Computed values

1. silicon, Nb interstitial, charge +2, spin 3/2, about Td symmetry, nucleus: Nb with 10 Si at 2.49 to 2.79 Å, part of the defect and with the most spin: r²SCAN on HSE06 geometries (remark: transition-metal guests' couplings missed their lab check; sensitive to the k-mesh; the orbital term is left out, and may be large; in a test radical the isotropic part was over 25% off the all-electron value) A_dip(⁹³Nb) in the convention A∥ = A_iso + 2A_dip 0.00 MHz